DFT results

(0001) face of ruthenium with 25% of its hcp hollows filled by oxygen in a 2×2 superstructure, surface Ru atom (bonded to 9 Ru, and to N of the adsorbate; 1.2 Å below the adsorbate-free surface's top heavy atom) beside adsorbed atomic N, adsorbed at an areal density of 0.99/nm²; r²SCAN on r²SCAN+rVV10 geometries; net Bader charge of the ruthenium atom in the ground state 0.27 e; Ru Bader charge (core-hole state, incl. hole charge) -0.06 e
bare RuAl(110), surface Ru atom (bonded to H, 6 Al and 4 Ru, and to C of the adsorbate; 0.1 Å above the adsorbate-free surface's top heavy atom; one of 3 alike) beside reacted (benzene)(1,3-cyclohexadiene)ruthenium (split into C12H13Ru (on Al and Ru) and H (on Ru)), coverage 1.00 per nm²; r²SCAN on r²SCAN+rVV10 geometries (remark: other products may be lower); net Bader charge of the ruthenium atom in the ground state -1.26 e; Ru Bader charge (core-hole state, incl. hole charge) -1.23 e; CLS_max − CLS_min for Ru 3d5/2 over like atoms (initial state) 0.17 eV